Simulation summary

Crystal & Symmetry & Case & Functional & Remark & Result \\
\hline
Tl3SeCl & C2/m & on the lattice of Tl3SCl & r²SCAN+rVV10 & - & softest optical mode frequency at q = 0 (negative if unstable) 15.36 cm^-1 \\
As1 B4 P1 Sb2 & R3m, rhombohedral & +0.5% axial strain in the [11-20] direction & PET-OMAD-S+D3(BJ) (machine-learned potential) & - & average volume per atom 14.8 Å³ per atom \\
Au1 Ga6 La1 & P4/mmm, tetragonal & at 10 gigapascals & r2SCAN & - & (V − V$_{0}$)/V$_{0}$ -9.094 % \\
Al2 S1 Se1 Te1 & Cc, monoclinic & - & PBEsol & - & softest optical mode frequency at q = 0 (negative if unstable) 49.34 cm^-1; mean high-frequency relative permittivity 5.739; static refractive index n(0) averaged over directions 2.396 \\
ScMnGe & P-62m & - & HSE12s & - & N(E) within ~0.4 eV of E$_{F}$ 0.348 states/eV per atom; spin polarization near the Fermi level -76.14 %; maximum spin magnetic moment on a single atom 4.375 μ_B \\
Ba1 Mn1 O1 P2 Ti1 & Pmmm, orthorhombic & lattice parameters set to BaTiMnAs$_{2}$O values & PBEsol & without LO-TO splitting & ω$_{max}$(Γ) 487 cm^-1 \\
As2 Ga4 In1 P3 & R3m, rhombohedral & - & PBEsol & doubtful & mean high-frequency relative permittivity 12.14; static refractive index n(0) averaged over directions 3.484 \\
Ca1 O2 Sr1 & I4$_{1}$/amd, tetragonal & - & LDA & doubtful: it includes the strain energy of another functional's geometry & formation energy -3.19 eV atom⁻¹ \\
Cd3 Hg2 Se2 Te3 & R3m, rhombohedral & - & Stillinger-Weber (force field) & - & bulk elastic modulus 46 GPa \\
ZrSn3S7Se & P3m1 & +3.38% shear strain between [11-20] and [1-100] & r²SCAN+D3(BJ) & without LO-TO splitting & ω$_{max}$(Γ) 358 cm^-1 \\
Al1 In5 N6 & P3m1, trigonal & - & HSE06 & - & formation energy -0.12 eV atom⁻¹ \\
In3GaAlAs5 & Cm & - & r2SCAN & - & softest optical mode frequency at q = 0 (negative if unstable) 50.52 cm^-1 \\